DFT results

PBE+D3(BJ) gives Ti3ReS8 [#187] a density of 4.520 g/cm³, a mean distance to the nearest neighbour of 2.412 Å, a lattice constant a of 3.276 Å, a lattice constant c of 23.17 Å and a mean distance from the Ti site to its 6 nearest neighbours of 2.419 Å.